We ran r2SCAN on Ni5Pt6Ga [Cmmm] and found that its electrons per atom (filled shells, Ga 4p) is 2.4 and its band centre from the Fermi level (filled shells, Ga 4p) is -4.84 eV.
We ran r2SCAN on La2 Pd1 Pt3 Sn4 [#115] and found that its electrons per atom (filled shells, La 5d) is 2.1, its band centre from the Fermi level (filled shells, La 5d) is -2.37 eV, its electrons per atom (filled shells, La 4f) is 0.2, its band centre from the Fermi level (filled shells, La 4f) is -1.84 eV, its electrons per atom (filled shells, Pd 4d) is 9.3 and its band centre from the Fermi level (filled shells, Pd 4d) is -3.18 eV.